{"formula": "bixbyite In2O3", "sg": "Ia-3", "case": "Li on In's site, charge 0, C2 symmetry", "xc": "r²SCAN", "mean bond length d_Li–O from the defect Li to its 4 nearest O atoms (80-atom host supercell, 1×1×1 k-mesh) [Å]": 2.092, "O–O bond length at the defect (80-site supercell, single k-point) [Å]": 1.510, "net μ_spin [Bohr magnetons]": 0}